Calculated properties

compound; symmetry; system; method; density of states within about 0.4 eV of the Fermi energy [states/eV per atom]
orthorhombic Al4NPAs2; Pmm2; neutral As monovacancy (V(As)), 32-atom host supercell; r2SCAN meta-GGA; 0.112
B2 RhIn; -; Rh-site Ta (Ta(Rh)), 6.25% Ta doping; OFR2; 0.541
HfNiGa; P-62m; Li substituting for Ga, 1 in 9; DFT (PBEsol); 0.495
RhPt4Cu7; P-3m1; Au substituting for Cu (site 4 of 4), 3.57% Au; r2SCAN meta-GGA; 0.525
cubic MgIr2In; Fm-3m; Mg-site Ca (Ca(Mg)), 1-in-8 replacement; HSEsol; 0.244
tetragonal MoNi2Si2; P4/mbm; neutral antisite Ni on the Mo sublattice (Ni(Mo)), 30-atom host supercell; DFT (PBEsol); 0.329
tetragonal Ti3CN2; P4/nmm; -; optB88-vdW; 0.349
tetragonal SrCoSi; P4/nmm; neutral N in an interstitial position (N(i)), 24-atom host supercell; r²SCAN+SOC; 0.513